Simulation summary

Compound  Symmetry  System  Method  Remark  Result  measured
ScCuSe2  P-3m1  -  DFT (r2SCAN)  without LO-TO splitting  highest optical phonon frequency at Γ 277 1/cm  -
tetragonal SrAgO₂  P4/mmm, tetragonal  -  optPBE-vdW  -  density of states N(E) averaged over approximately EF ± 0.2 eV 0.167 states/eV per atom; ⟨vF⟩ 7.792 10⁵ m/s; Hill shear modulus 47.55 GPa; Young's modulus (Voigt–Reuss–Hill average) 122.2 GPa; elastic stiffness constant C11 242.6 GPa; elastic stiffness constant C12 100.6 GPa  -
BaMg2Au2  I4/mmm  -  HSE03+SOC  -  calculated Eg 0.00 eV  -
triclinic Zn₂Cd₂SSe₂Te  P1, triclinic  -  GAM  doubtful: it includes the strain energy of another functional's geometry  energy relative to the composition-weighted average of Zn₄SSe₂Te and Cd₄SSe₂Te in their I4̄ forms 6.040 meV per atom  -
tetragonal Zr₅TiZn₂In₄  I4/mmm, tetragonal  -  PET-OMat-S (machine-learned potential)  -  Hill shear modulus 37.53 GPa; Young's modulus (Voigt–Reuss–Hill average) 99.12 GPa; highest zone-center phonon frequency of the computed cell 219.3 1/cm; energy relative to the composition-weighted average of Zr₃ZnIn₂ and Ti₃ZnIn₂ in their P4/mmm forms 4.316 meV per atom; isotropic Poisson ratio (VRH) 0.321; longitudinal sound speed in the polycrystalline material 4.392 km s⁻¹  -
rhombohedral MgIn₂SiO₆  R3̄, rhombohedral  -  DFT (r2SCAN)  without LO-TO splitting  highest optical phonon frequency at Γ 743 1/cm  -
cubic Ta₃Pd  Pm3̄n, cubic  -  DFT-LDA  -  V/N 16.6 A^3/atom  -
cubic NbTa₂  Fd3̄m, cubic  -  SevenNet-0 (machine-learned potential)  -  isotropic Poisson ratio (VRH) 0.407; longitudinal sound speed in the polycrystalline material 3.929 km s⁻¹; speed of sound (shear waves, polycrystal) 1.558 km s⁻¹; Debye temperature from elastic wave velocities 197.3 K  -
tetragonal Cs₂RbTlCl₄  I4/mmm, tetragonal  -  DFT (PBEsol)  -  Debye temperature from elastic wave velocities 135.8 K  -
Hf2TiSe6  C2/m  -  rVV10  -  formation energy -1.20 eV per atom  -
triclinic NbS₂F₂  P1̄, triclinic  external pressure of 4 GPa  r2SCAN+D3(BJ)  -  V/N 15.2 A^3/atom  -
trigonal Mg₃ZnSi₂O₈  P3̄m1, trigonal  -  r2SCAN+rVV10  -  formation energy -2.83 eV per atom  -
ZrMoS4  Pmmn  +3.6% uniaxial strain along [100]  r2SCAN+D3(BJ)  -  calculated Eg 0.00 eV  -
hexagonal ZnTe  P6₄22, hexagonal  shear strain of +6.75% between the [0001] and [11̄00] directions  PET-OMAD-S (machine-learned potential)  -  strain energy 10.69 meV per atom; τ 1.976 GPa  -
orthorhombic CsCuSe  Cmcm, orthorhombic  +2.4% strain along the [100] axis, no transverse cell relaxation  PBE0+SOC  -  lowest q = 0 optical phonon frequency ν_opt (minus sign if imaginary) 22.44 1/cm  -
CsCl-type CoSi  -  -2.25% biaxial strain parallel to (001), zero out-of-plane strain  DFT (r2SCAN)  -  density of states N(E) averaged over approximately EF ± 0.2 eV 0.504 states/eV per atom; ⟨vF⟩ 2.642 10⁵ m/s; degree of spin polarisation around EF -65.23 %; maximum atom-resolved spin moment 0.889 μ_B; strain energy 17.63 meV per atom; mean in-plane stress (negative in compression) -11.52 GPa  -
trigonal In₅AlAs₆  P3m1, trigonal  -1.5% [11̄00] uniaxial strain  r2SCAN+SOC  -  calculated Eg 0.28 eV  -
wurtzite AlAs  P63mc  -  HSE12s  -  calculated Eg 2.39 eV  AlAs (F-43m): band gap 2.23 eV
hexagonal Mn₂N  P6₃/mmc, hexagonal  -  DFT-LDA  without LO-TO splitting  highest optical phonon frequency at Γ 632 1/cm  -
trigonal SrMgCu₂Ag₂  P3̄m1, trigonal  -  HSE12s  -  lowest q = 0 optical phonon frequency ν_opt (minus sign if imaginary) 55.05 1/cm  -
tetragonal MnCoZn₄  P4/mmm, tetragonal  -2% [100] uniaxial strain  DFT (PBEsol)  -  magnetic moment 0.45 Bohr magnetons per atom  -
monoclinic C₂H₃AgClN  P2₁/m, monoclinic  external pressure of 4.5 GPa  GW (G0W0 from r2SCAN)  -  calculated Eg^dir 5.080 eV  -
trigonal Ga₃InN₃As  P3m1, trigonal  -  BLYP  -  V/N 17.4 A^3/atom  -
tetragonal InTiPt₆  P4/mmm, tetragonal  -  rev-vdW-DF2  -  density of states N(E) averaged over approximately EF ± 0.2 eV 0.549 states/eV per atom  -